Computed values

MnCo3Ga2 (P4/mmm)
functional: GGA-PBEsol
mean density of states in a window of roughly ±0.4 eV centred on EF: 0.675 states/eV per atom
spin polarisation near the Fermi level: 43.86 %
maximum atom-resolved spin moment: 2.725 μ_B
magnetocrystalline anisotropy energy (positive for an easy axis): 0.021 meV/atom
magnetocrystalline anisotropy energy per unit volume (positive values favor an easy axis): 0.296 MJ/m³
orbital part of the moment on the most strongly magnetic element: 0.012 μ_B

TiRh5Zn2 (I4/mmm), (100) surface, 9.8 Å film
functional: BEEF-vdW
mean density of states in a window of roughly ±0.2 eV centred on EF: 0.817 states/eV per atom

MgZr3Pt2PdIn2 (Amm2), (010) surface, 19.6 Å film
functional: GGA-PBEsol
surface energy γ: 1.84 J/m²

CaV2O5 (No. 59)
functional: r²SCAN50
remark: doubtful
computed largest eigenvalue gap in the neighborhood of the Fermi level: 7.947 eV